Simulation summary

compound & case & theory & mean net Bader charge of Nb [e] & mean net Bader charge of Zr [e] & mean net Bader charge of Ba [e] & mean net Bader charge of O [e] \\
\hline
ZrO₂ (polar orthorhombic, No. 29) doped with Ba and Nb on 6.25% and 12.5% of the cation sites respectively & 0 GPa, Zr₂₆Nb₄Ba₂O₆₄ quasirandom supercell, single configuration & r2SCAN+rVV10 & 2.87 & 2.68 & 1.54 & -1.32 \\